Computed values

## orthorhombic SnO in Pmn21, no. 31, O-site N (N_O)
r2SCAN+rVV10 with HSE06 band edges results
unpaired electrons (charge 0): 1
unpaired electrons (charge -1): 0.00

## orthorhombic Ca2CuO3 in Immm, no. 71, (110) surface, Ca2CuO2-terminated, with O beneath, from the bulk band edges
HSE06 results
ionization potential: 4.75 eV